First-principles data

At the hybrid DFT (HSE06) level, a C dangling bond (backed by three Si, a C adatom over a second-layer C) near the interface of nitrided SiO2 on the polar faces of 4H-SiC (0.5 Å into the amorphous SiO2 from interface 1, the Si face, (0001), of 4H-SiC against nitrided SiO2, total charge +1, reaction: C-H → bare C + H in a nearby bond) (remark: one path at one site in one model; a route with other bond changes is lower; the bonds that change differ from those named; an end point may not be fully relaxed; more than one step, with one saddle converged; this method missed its lab check) shows an energy of the transition state relative to the neutral passivated site alone and a hole at the valence edge of 4H-SiC of 2.78 eV.